Simulation summary

1. gaseous Bi(vinyl)3⁻, doublet, anion of: trivinylbismuth: ωB97X-D3(BJ) (remark: the ion is at best metastable) shortest central atom–ligand distance d(Bi–C) 2.236 angstrom, center-to-ligand d_max(Bi–C) 2.368 angstrom, θ_min(C–Bi–C) 86 °, largest ∠C–Bi–C 127 °